Simulation summary

With RPBE, we obtain for Al diffusion along the Σ5(310)[001] STGB in fcc Rh (remark: the same calculation in r2SCAN missed its lab check) an E_seg relative to the most stable bulk Rh site (negative = bound) of -0.16 eV.